compound  system  method  remark  initial-state O 1s core-level shift (CLS) from the mean O binding energy in the defect-free film [eV]  O 1s binding energy shift without final-state effects, relative to the same atom in the absence of the defect [eV]
amorphous InGaZnO$_4$  O atom (bonded to 1 In, 1 Ga and 1 Zn; to 2 In and 1 Ga without the defect; 3.29 Å from the defect) at an O vacancy (charge +2; the missing O was bonded to 3 In and 1 Zn; nearest metals Zn at 1.7 Å, In at 2.2 Å, In at 2.3 Å, Ga at 3.1 Å and Ga at 3.3 Å)  r²SCAN  not checked against measurements; a learned potential made the glass; includes a lasting rearrangement of the glass; without the cell's charged background, about 0.2 eV higher per unit of positive charge; with the core hole its sign may differ  -0.24  -0.14